{"compound": "F at the Σ9 (221)[1-10] symmetric tilt grain boundary in bcc Mo", "system": "one solute atom per 0.89 nm²", "method": "DFT-r2SCAN", "remark": "this method missed its lab check", "E_seg at the most favorable segregation site, relative to a substitutional site in bulk Mo (negative if bound) [eV]": -2.94}